## CHfNV in P-6m2
DFT (PBEsol) results
bulk modulus: 284 GPa

## GaAl2BSb4 in R3m
DFT (PBEsol) results
elastic Debye temperature: 288.5 K

## AsFGaLa in P4/nmm
DFT (PBEsol) results
formation energy: -1.73 eV per atom

## AsCa<sub>2</sub>Cu<sub>2</sub>P in P-6m2
DFT (PBEsol) results
elastic constant C33: 90.98 GPa
elastic constant C44: 42.40 GPa
Poisson's ratio (Hill average): 0.226
longitudinal speed of sound in a polycrystal: 5.546 km/s
transverse speed of sound in a polycrystal: 3.299 km/s
elastic Debye temperature: 410.6 K

## WZr in Fd-3m
DFT-LDA results
formation energy: 0.09 eV per atom

## Si5Ge3Sn2 in R3m, at 1 GPa
rVV10 results
density of states within about 0.2 eV of the Fermi level: 0.083 states/eV per atom

## Bi<sub>3</sub>InS<sub>6</sub> in R3m, biaxially strained by +1.5% in the (0001) plane
HSE06+D3(BJ) results
calculated band gap: 1.17 eV

## Ga<sub>2</sub>Hf<sub>3</sub>Mo in P2/m
DFT (PBEsol) results
volume: 17.7 Å³ per atom